First-principles data

Task: estimate the r2SCAN+rVV10 result for As1 Te2 [C2].
Answer: average volume per atom 31.9 Å^3/atom

Q: What does RPBE give for the (0001) surface plane of cobalt silicide Co₇Si₁₈ [R-3m]?
A: The RPBE adsorption energy of H is -0.41 eV, the RPBE adsorption energy of S is -0.25 eV and the difference in energy of adsorption (H minus S) at the GGA-RPBE level is -0.16 eV.

Task: estimate the r2SCAN result for the (10-10) surface plane of Pt-In compound PtIn [P6₃/mmc].
Answer: workfunction 4.09 eV

Q: What does r2SCAN give for Ta5Au4C3 [R-3m]?
A: The mass density is 16.31 g/cm³, the decomposition energy ΔE_d (compound minus competing phases) is 35 meV per atom, the atomization energy per atom is 6.79 eV atom⁻¹ and the density of states at the Fermi energy is 0.56 per eV per atom.

Task: estimate the r2SCAN+rVV10 result for Cs3TlW2S8 [Pc].
Answer: average volume per atom 31.6 Å^3/atom

Q: What does r2SCAN give for PdO2 [Pnnm]?
A: The formation energy is -0.45 eV atom⁻¹.

Task: estimate the r2SCAN result for the tantalum platinum carbide Ta₉Pt₂C₈ [R-3m].
Answer: average volume per atom 12.0 Å^3/atom

Task: estimate the r2SCAN result for the (113) surface plane of Ta-Ni-Pd compound Ta₂Ni₃Pd₃ [P4mm] (spin-paired calculation).
Answer: surface energy 2.31 J m-2